Computed values

Calculations on D022 WNi3(100) surface (d_slab = 8.9 Å) with r²SCAN yield a DOS near EF (about ±0.2 eV) of 0.778 states/eV per atom.
With GGA-PBEsol, we obtain for Mg7In2 [P-31m] (remark: doubtful) a DOS near EF (about ±0.2 eV) of 0.329 states/eV per atom.